DFT results

Cs2Ce2NpS6 (C2/m) by r2SCAN+rVV10 -> electron effective mass along b 10 m0, effective electron mass at 4° to the a direction 26 m0
hexagonal TaRhIr (P63/mmc) by r²SCAN -> C_abs/V of a small sphere in water (400–700 nm) 7.6 μm²/μm³, C_abs/V of a small sphere in water (700–1350 nm) 4.3 μm²/μm³
CeRhIrGe2 (P4/nmm) by r²SCAN -> 5d-projected local density of states at the Fermi level per eV per cerium atom 0.52, 4f-projected local density of states at the Fermi level per eV per cerium atom 1.33, 4d-projected local density of states at the Fermi level per eV per rhodium atom 0.34, 5d-projected local density of states at the Fermi level per eV per iridium atom 0.36, 4s-projected local density of states at the Fermi level per eV per germanium atom 0.026, 4p-projected local density of states at the Fermi level per eV per germanium atom 0.28
rhombohedral KLi2BiCl6 (R-3) by r2SCAN+rVV10 -> VBM-referenced center of mass of the occupied Cl 3p partial DOS -1.63 eV
cubic MgIrAgIn (F-43m) by r²SCAN -> electronic density of states N(EF) with SO coupling 0.40 per eV per atom
Mg2MnNbO6 (P1) by r2SCAN+U -> stiffness matrix element C44 80.0 GPa, stiffness matrix element C55 95.0 GPa, stiffness matrix element C66 93.4 GPa, stiffness matrix element C14 1.9 GPa, stiffness matrix element C15 -9.8 GPa, stiffness matrix element C16 14.4 GPa
Pd4AuAl (C2/m) by r²SCAN -> mean Bader atomic volume of palladium 16.5 Å^3, mean Bader atomic volume of gold 17.8 Å^3, mean Bader atomic volume of aluminum 6.7 Å^3
orthorhombic BaAuInGa2 (Imm2) by r²SCAN -> ε2^inter(3 eV) 14, ε2^inter(5 eV) 5.6
LaCu4AsP2 (P4/nmm) by r²SCAN -> Vzz at the La nucleus -1.32 ×10²¹ V/m², La-site field-gradient asymmetry parameter 0.00, size of the La NMR quadrupolar coupling CQ 6.57 MHz, highest La NQR frequency 1.41 MHz, Vzz at the Cu nucleus -1.03 ×10²¹ V/m², Cu-site field-gradient asymmetry parameter 0.30
BaBSe3 (P21/c) by r2SCAN+rVV10 -> calculated smallest valence-to-conduction band separation at the same k-point 1.62 eV
tetragonal Ca3Mg2 (P4/mbm) by r²SCAN -> ε2^inter(3 eV) 1.9, ε2^inter(5 eV) 3.2
orthorhombic ordered ScSb0.25As0.75 (Cmmm) by r²SCAN -> modulus of rigidity (G) 54.3 GPa, Young's modulus (Y) 134 GPa, negative ratio of transverse to axial strain 0.24, mass per unit volume 5.03 g/cm^3, inverse volume compressibility 85.5 GPa, elastic anisotropy index Aᵁ 0.49
triclinic C16H13IN2O (P-1) by r2SCAN+rVV10 shifted to the HSE06 gap -> E_onset (direct absorption, α = 1/μm) 4.11 eV, calculated absorption edge offset above Eg 0.02 eV, E_onset (direct absorption, α = 10/μm) 4.16 eV, α_direct at λ = 589 nm 0.00 per μm, theoretical maximum power conversion efficiency of a 0.5 μm thick solar cell from direct absorption 0.0 %
monoclinic CoRhSe4 (P2/m) by HSE -> calculated band gap Eg 0.00 eV
orthorhombic NH4BePO4 (Pna21) by HSE -> calculated band gap Eg 7.13 eV
Ba2SrPd2 (P4/mbm) by r²SCAN -> 5d-projected local density of states at the Fermi level per eV per barium atom 0.35, 4d-projected local density of states at the Fermi level per eV per strontium atom 0.24, 4d-projected local density of states at the Fermi level per eV per palladium atom 0.054
trigonal PaP2O6F2 (P-3m1) by r2SCAN+rVV10 -> Vzz at the F nucleus 17.3 ×10²¹ V/m², F-site field-gradient asymmetry parameter 0.00
CuBeAsO4 (I-4) by r2SCAN + spin-orbit coupling -> spin splitting ΔEVB 37 meV, spin-splitting energy ΔE (CB) 0.00 meV, conduction band spin splitting parameter αc 0.05 eV Å
InCmS3 (Pmc21) by r²SCAN -> first-neighbor distance r(In–S) 2.49 Å, Cm–S nearest-neighbor distance 2.81 Å
trigonal CeCm2O6 (P-3m1) by HSE -> calculated band gap Eg 0.14 eV
monoclinic CuCrHfS4 (P2) by HSE -> calculated band gap Eg 1.58 eV
tetragonal VRhIr6 (P4/mmm) by r²SCAN -> intensity reflection coefficient at 450 nm 73 %, intensity reflection coefficient at 550 nm 72 %, intensity reflection coefficient at 633 nm 71 %, intensity reflection coefficient at 650 nm 72 %
rhombohedral ScAg6Zn8 (R-3) by r²SCAN -> bare intraband plasma frequency ħω_p 4.87 eV, minimum unscreened plasma energy over polarizations 4.45 eV, lowest plasmon energy 10.10 eV, −ε1/ε2 at 633 nm 0.86, opaque-surface solar absorptance α_sol 25 %, daylight transmittance of a 10 nm film 20 %
ScMg2Ga6 (P6/mmm) by r²SCAN -> number of electrons in occupied 3d states per Sc atom 2.0, scandium 3d band centre (filled states only, Fermi level at zero) -1.88 eV, number of electrons in occupied 4s states per Ga atom 1.1, gallium 4s band centre (filled states only, Fermi level at zero) -6.78 eV, number of electrons in occupied 4p states per Ga atom 2.4, gallium 4p band centre (filled states only, Fermi level at zero) -3.81 eV
tetragonal Sc2Rh5AgB2 (P4/mbm) by r²SCAN -> bare intraband plasma frequency ħω_p 3.64 eV, minimum unscreened plasma energy over polarizations 2.38 eV, lowest plasmon energy 19.29 eV, −ε1/ε2 at 633 nm 0.10, opaque-surface solar absorptance α_sol 43 %, daylight transmittance of a 10 nm film 22 %
La4FeGa3O12 (P-1) by r2SCAN+U -> distance to the convex hull 6 meV/atom, mass per unit volume 7.04 g/cm^3
triclinic La2Np2O9 (P-1) by r2SCAN+U -> number of electrons in occupied 5f states per Np atom 3.6, VBM-referenced center of mass of the occupied Np 5f partial DOS -1.34 eV, number of electrons in occupied 2p states per O atom 4.5, VBM-referenced center of mass of the occupied O 2p partial DOS -2.07 eV
hexagonal V4GeC2Sb (P-6m2) by r²SCAN -> total ms (with SOC) 1.05 μB per formula unit
C15 NpIr2 by r²SCAN -> C_abs/V of a small sphere in water (400–700 nm) 11 μm²/μm³, C_abs/V of a small sphere in water (700–1350 nm) 3.3 μm²/μm³
monoclinic CaLaY2Se4 (P2/m) by r2SCAN+rVV10 -> size of the La NMR quadrupolar coupling CQ 4.28 MHz, highest La NQR frequency 0.910 MHz
tetragonal SrCoCl4 (I41/a) by r2SCAN+U+rVV10 -> largest magnetic moment from the spin density integrated over an atomic sphere 2.62 μB
tetragonal Y2ZnBi4 (P-4m2) by r2SCAN+rVV10 -> λ at the reflectance dip 580 nm, minimum reflectance of the dip 48 %